| Compound | Symmetry | Case | Method | Remark | Result | measured |
|---|---|---|---|---|---|---|
| HfO2 | Pca2_1 | - | PBEsol | - | longest O bond length in the first coordination shell 2.228 Å | - |
| Hg2AsCl | P3m1 | - | LAK | doubtful | average v_F 3.177 10⁵ m/s | - |
| ordered Sn0.2Ge0.1Si0.7 | Cm | - | PBEsol | doubtful: the gap is so narrow that the bands may be inverted | orientationally averaged effective hole mass (harmonic average) 0.149 m₀ | - |
| TlGaBi2 | P4/mmm | - | PET-MAD-S 1.6 (machine-learned potential) | doubtful: it relaxed to a cell whose proportions differ from the given one's by over 8%; without LO-TO splitting | highest-frequency Γ mode without LO–TO splitting 111 cm⁻¹ | - |
| Nb2Fe21C6 | Fm-3m | - | PBE | - | net magnetic moment μ 1.25 μB per atom | - |
| rock-salt NaBr | Fm-3m | - | AM05 | - | average ε_∞ 2.837; directionally averaged long-wavelength refractive index 1.685; birefringence (n_e − n_o) 0.000 | electronic permittivity = 2.59, refractive index = 1.6412 (B1, at 589 nm) |
| ZrSnS3Se | P3m1 | +1.5% uniaxial strain along [1-100] | GW (G0W0@LDA) | - | calculated electronic band gap 0.78 eV | - |
| NbSiC2 | P6_3mc | - | PET-OMat-S (machine-learned potential) | - | Hill shear modulus 77.72 GPa; Hill Young's modulus E_H 204.3 GPa; elastic stiffness constant C11 327.1 GPa; elastic stiffness constant C12 128.5 GPa; elastic stiffness constant C13 83.69 GPa; elastic stiffness constant C33 409.8 GPa | - |
| ordered HgS0.75Se0.25 | C2/m | - | r2SCAN | - | crystallographic density D_x 9.292 g/cm3; mean nearest-neighbor separation 2.744 Å; a-axis length 13.10 Å; b-axis length 3.935 Å; c 6.873 Å; lattice parameter β (conventional cell) 99.61 ° | - |
| Al2BiPO8 | P222 | - | SevenNet-l3i5+D3(BJ) (machine-learned potential) | - | E_form -1.75 eV atom⁻¹ | - |
| ordered AlP0.5Sb0.5 | P3m1 | uniaxial [11-20] strain of -1% | PBEsol | doubtful: the gap is so narrow that the bands may be inverted | electron effective mass m* 0.16 m₀ | - |
| ordered Hg0.5Zn0.5S0.25Se0.75 | Pm | - | SevenNet-l3i5 (machine-learned potential) | without LO-TO splitting | highest-frequency Γ mode without LO–TO splitting 267 cm⁻¹ | - |
| Ga4GeTe8 | C2/m | - | LDA | - | electronic DOS in a window of about ±0.4 eV centered on the Fermi energy 0.266 states/eV per atom | - |
| HfSSe | - | sheet, -0.5% biaxial strain in its plane | PET-MAD-S 1.6 (machine-learned potential) | - | E_strain 0.554 meV atom⁻¹; mean in-plane 2D stress (positive = tensile) -0.451 N/m | - |
| NbZr2CN2 | I4mm | - | MACE-MPA-0 (machine-learned potential) | - | E_form -1.28 eV atom⁻¹ | - |
| Na2KTlF6 | Fm-3m | - | MS2 | - | electron effective mass m* 0.65 m₀ | - |
| příbramite (CuSbSe2) | Pnma | -1.5% biaxial strain in the (001) plane | PBEsol | - | electron effective mass m* 0.49 m₀ | - |
| Ta2NbCrV2C4 | Pm | - | revTPSS | doubtful | volume 11.3 A^3/atom | - |
| Ba2PbSnF8 | P4mm | - | PBE+D3(BJ) | - | volume 17.6 A^3/atom | - |
| InGaAlN3 | Cm | biaxially strained by +1.2% in the (010) plane | PBE | - | orientationally averaged effective hole mass (harmonic average) 0.433 m₀; E_strain 3.490 meV atom⁻¹; average in-plane stress (σ_xx + σ_yy)/2 (tensile > 0) 3.773 GPa | - |
| ZrVC2 | R-3m | uniaxial [11-20] strain of -2.4% | PET-OMAD-S (machine-learned potential) | - | E_strain 7.815 meV atom⁻¹; uniaxial normal stress (compression negative) -10.10 GPa | - |
| zinc-blende SnC | F-43m | - | PBEsol | without LO-TO splitting | highest-frequency Γ mode without LO–TO splitting 552 cm⁻¹ | - |
| GaAl2 | P-3m1 | uniaxial [0001] strain of +1.5% | PET-OMAD-S (machine-learned potential) | - | E_strain 0.798 meV atom⁻¹; uniaxial normal stress (compression negative) 0.995 GPa | - |
| Al2AsBi | P3m1 | - | LDA+SOC | - | E_form -0.11 eV atom⁻¹ | - |